First-principles data

According to HSE06 on r2SCAN+rVV10 geometries, a free-standing HfO<sub>2</sub> slab (parent phase: non-polar orthorhombic Pbcn, orientation: (100), cation layers: 6) (H<sub>2</sub>O adsorbed on both surfaces at 1 per 30 Å² each, indexed to lattice parameters 4.9, 5.7 and 5.2 Å) (remark: not checked against measurements) has a total energy referenced to the bulk monoclinic (P21/c) crystal and isolated H<sub>2</sub>O molecules at T = 0 K of 344.6 meV per cation and a ΔE<sub>bulk</sub> of the parent phase relative to the m-phase (P21/c) of 65.5 meV per cation.
At the r2SCAN+rVV10 level, a free-standing ZrO<sub>2</sub> slab (parent phase: monoclinic P21/c, orientation: (-101), cation layers: 8) (with 4 adsorbed H<sub>2</sub>O per face in a 35 Å² surface unit cell) (remark: not checked against measurements) shows a total energy referenced to the bulk monoclinic (P21/c) crystal and isolated H<sub>2</sub>O molecules at T = 0 K of -164.6 meV per cation.
According to r2SCAN on r2SCAN+rVV10 geometries, a free-standing Hf<sub>0.5</sub>Zr<sub>0.5</sub>O<sub>2</sub> slab (parent phase: monoclinic P21/c, orientation: (111), cation layers: 5) (3 H<sub>2</sub>O adsorbed on each side of the slab per 49 Å² cell, alternating Hf and Zr cation planes) (remark: not checked against measurements) has a total energy referenced to the bulk monoclinic (P21/c) crystal and isolated H<sub>2</sub>O molecules at T = 0 K of 10.7 meV per cation.